First-principles data

[DFT-r2SCAN] BaPd2Sb2 (P4/nmm): density of states within about 0.4 eV of the Fermi energy = 0.500 states/eV per atom
[DFT-HSE06] cubic VWMoRu (F-43m), (1 1 0) slab, film 10.8 angstroms in thickness: calculated bandgap = 0.00 eV
[DFT-PBEsol] orthorhombic Sr2AuZn3 (Fmmm), V_Zn^× (site 1 of 2), 36-atom host supercell: density of states within about 0.4 eV of the Fermi energy = 0.607 states/eV per atom
[DFT-PBEsol] Pt6Ga8Ge (R-3): elastic stiffness coefficient c33 = 233.9 GPa, elastic stiffness coefficient c44 = 51.18 GPa, isotropic Poisson ratio (VRH) = 0.369, longitudinal acoustic velocity (polycrystalline average) = 4.158 km s⁻¹, polycrystalline transverse sound velocity = 1.896 km s⁻¹, Debye temperature Θ_D from the average sound velocity = 250.5 K
[DFT-r2SCAN] Ca3Hf2TaN6 (C2/m), Sn substituting for Hf, 1 in 6: a = 14.53 Å, b = 3.242 Å, unit-cell edge length c = 6.707 Å, average distance from the dopant site to its 6 nearest neighbors = 2.260 Å, relative variation of the volume per atom = 0.345 %
[DFT-PBEsol] tetragonal Hf2ZrNbN4 (I-4m2), (1 0 0) slab, film 9.0 angstroms in thickness: density of states within about 0.2 eV of the Fermi energy = 0.409 states/eV per atom
[DFT-r2SCAN] tetragonal WRhPtNi (I-4m2), Ni_W^×, 32-atom host supercell: density of states within about 0.4 eV of the Fermi energy = 0.817 states/eV per atom
[DFT-r2SCAN] orthorhombic Ag2SiSe3 (Cmc21), (1 0 0) slab, film 12.0 angstroms in thickness: VBM depth below vacuum = 5.67 eV
[AM05] B3 ZnO: calculated width of the largest electronic gap close to E_F = 0.699 eV, calculated ε(lowest unoccupied) − ε(highest occupied) = 0.699 eV; vs measured: band gap = 3.27 eV (zinc blende)
[DFT-r2SCAN] monoclinic HgIn2PbI2Cl2 (Cm): directionally averaged hole effective mass (harmonic mean) = 0.801 m0, mixing energy relative to HgIn2PbCl4 and HgIn2PbI4 in the C2/m structure = 9.614 meV/atom
[DFT-HSE06] Fe3Ge (Pm-3m), Zn substituting for Ge, 25% Zn: density of states within about 0.4 eV of the Fermi energy = 0.389 states/eV per atom, spin polarisation near the Fermi level = -32.67 %, total spin moment m_s of the cell = 32.54 μB, maximum site-projected spin moment = 2.912 μB
[DFT-r2SCAN] SnGe2Se2Te (P3m1): calculated width of the largest electronic gap close to E_F = 0.373 eV, calculated ε(lowest unoccupied) − ε(highest occupied) = 0.373 eV
[optPBE-vdW] Ta2GaC MAX phase (P63/mmc), Re_Ta, 1/16 substitution: substitutional energy = 1.72 eV
[r2SCAN+D3(BJ)] monoclinic TiMo2S3Se3 (Cm), atomically thin sheet, 1L: energy of cleavage = 0.46 J m⁻²
[DFT (LDA)] tetragonal LaY3AgAu (I4/mmm): density of states within about 0.4 eV of the Fermi energy = 1.068 states/eV per atom
[rev-vdW-DF2] rhombohedral Sc6BiO12 (R-3), Bi_i^×, pure-element reservoirs, 38-atom supercell (remark: doubtful: it includes the strain energy of another functional's geometry): formation energy = 0.63 eV
[TM] orthorhombic Ag2SbTe2Se (Cmc21), (0 1 0) slab, film 10.8 angstroms in thickness (remark: doubtful: it includes the strain energy of another functional's geometry): E_surf = 0.07 J m⁻²
[DFT-r2SCAN] triclinic Rh2Cu5 (P-1), Zn_Cu (next to 8 Cu and 4 Rh), 1/20 substitution: density of states within about 0.4 eV of the Fermi energy = 0.877 states/eV per atom
[DFT-PBEsol] orthorhombic TaFeGe (Pnma), (0 1 0) slab, film 5.7 angstroms in thickness: work function φ = 4.54 eV
[DFT-HSE06] tetragonal Y4ScAu5 (P4/mmm), (1 1 0) slab, film 7.4 angstroms in thickness: density of states within about 0.2 eV of the Fermi energy = 0.702 states/eV per atom
[DFT-HSE06] Ag2La4HgSn (Pmmm), Pb substituting for Sn, 1 in 4: substitutional energy = 0.30 eV
[rVV10] B2 RuAl (Pm-3m), Sc_Ru, 1/16 substitution: density of states within about 0.4 eV of the Fermi energy = 0.765 states/eV per atom
[DFT-r2SCAN] monoclinic Pd2Au3Sn2 (C2/m), (0 1 0) slab, film 7.0 angstroms in thickness (remark: doubtful: it includes the strain energy of another functional's geometry): E_surf = 0.99 J m⁻²
[DFT (LDA)] monoclinic WAlO4 (C2/m): calculated width of the largest electronic gap close to E_F = 1.046 eV, calculated ε(lowest unoccupied) − ε(highest occupied) = 1.046 eV
[SG4] hexagonal TiCu3Al2 (P63/mmc), (10-10) slab, film 10.6 angstroms in thickness: density of states within about 0.2 eV of the Fermi energy = 0.620 states/eV per atom
[DFT-r2SCAN] monoclinic Zn8CdSe9 (Cm), two solute atoms near each other: calculated width of the largest electronic gap close to E_F = 1.637 eV, calculated ε(lowest unoccupied) − ε(highest occupied) = 1.637 eV
[DFT-r2SCAN] Ti3MoSi4 (Pm): a = 4.956 Å, b = 3.653 Å, unit-cell edge length c = 6.413 Å
[HSE12] trigonal RuCoCu (P-3m1): calculated bandgap = 0.00 eV
[r2SCAN-L] hexagonal HfPdAs (P-62m): calculated bandgap = 0.00 eV
[DFT-PBEsol] FeIr4Zn, (110) film, about 8 Å thick (remark: not the ground state): density of states within about 0.2 eV of the Fermi energy = 1.190 states/eV per atom, spin polarisation near the Fermi level = -0.49 %, maximum site-projected spin moment = 2.643 μB
[PET-MAD-S 1.6 (machine-learned potential)] rhombohedral Sc4Cu2ZnAl (R-3m) (remark: without LO-TO splitting): highest optical phonon frequency at Γ = 307 1/cm
[r2SCAN+rVV10] Cr8N (P42/mnm), neutral N vacancy, 36-atom cell (remark: doubtful): spin polarisation near the Fermi level = -18.06 %, total spin moment m_s of the cell = 1.718 μB, maximum site-projected spin moment = 2.210 μB